DFT results

Calculations on MoSb2O8 [P2/c] with r2SCAN yield a V/N of 15 Å3/atom. With LDA, we obtain for Nb5Sn4 [I4/m] a modulus of elasticity in shear of 37 GPa and a tensile modulus of 99 GPa. With r2SCAN, we obtain for Mg4Sn5O14 [P-1] a modulus of elasticity in shear of 78 GPa and a tensile modulus of 199 GPa. Calculations on CsBe4P3 [P4/mmm] with r2SCAN yield a modulus of elasticity in shear of 45 GPa and a tensile modulus of 106 GPa.